Computed values

We ran r²SCAN on a Si dangling bond (backed by two Si and one Ge, a model of the Pb1 centre) with added F near the interface of SiO<sub>2</sub> on fully strained Si<sub>0.5</sub>Ge<sub>0.5</sub>(001) (a<sub>∥</sub> = a_Si) (1.0 Å from interface 1 on the Si<sub>0.5</sub>Ge<sub>0.5</sub> side) (remark: one site in one model; the site was built around H, so may be tight; a lower structure may be missing; not checked against measurements) and found that its binding energy (positive if bound) relative to interstitial F 8.4 Å into the Si0.5Ge0.5 (Fermi level at the VBM of Si0.5Ge0.5) is 2.62 eV, its binding energy (positive if bound) relative to interstitial F 8.4 Å into the Si0.5Ge0.5 (Fermi level at mid-gap of Si0.5Ge0.5) is 2.68 eV and its binding energy (positive if bound) relative to interstitial F 8.4 Å into the Si0.5Ge0.5 (Fermi level at the CBM of Si0.5Ge0.5) is 2.36 eV.